r2SCAN meta-GGA predicts that the recoil ejection of CuCl from the surface of clean Cu(111) + 18.2 Cl/nm² (kick along the outward normal to the group CuCl as a whole with ligands that it shared with its neighbours, which has 1 Cu-Cu, 3 Cu-Cl and 2 Cl-Cu bonds to the surface and whose Cu lies 1.75 Å below the highest atom, 0.66 nm² cell at 0 K) has a pre-recoil average Bader net charge of the chlorine atoms bonded to it of -0.54 e and a pre-recoil average Bader net charge of the copper atoms bonded to it of 0.66 e.